PaCoGe in F4̄3m, temperature: 900, bands: hse06, carriers: holes, doping: 19; strained cells' levels (r2SCAN, without spin-orbit coupling); deformation potential constant for holes 0.7 eV